Simulation summary

orthorhombic Cu1 Pt1 Rh1 Zr1 (space group Pmmm)
functional: DFT (r2SCAN)
bulk modulus: 204 GPa